Simulation summary

We ran PBEsol on Zr$_{3}$N$_{4}$ (trizirconium tetranitride) in P2$_{1}$/m and found that its magnetic moment per atom is 0.00 μB per atom.
When NiTiP$_{2}$O$_{8}$ in R3 is calculated with r²SCAN+U, the magnetic moment per atom is 0.00 μB per atom.